Simulation summary

PBEsol ΔSCF on r2SCAN+rVV10 geometries gives a C atom (in C2H6In; bonded to 3 H and In; C-In 2.14 Å) of the adsorbed product of the step O-H* + InMe3 → O-InMe2* + CH4 on bixbyite-phase In2O3(111) after hydroxylation, with 3.4 OH/nm² in bridging positions (surface coverage 0.56 nm⁻²) (remark: its lab check passed, but had no case like this; the product may have lower forms) a binding energy Eb of the carbon 1s level with respect to the vacuum level of the surface without adsorbates (calibrated to one measured line) of 288.00 eV.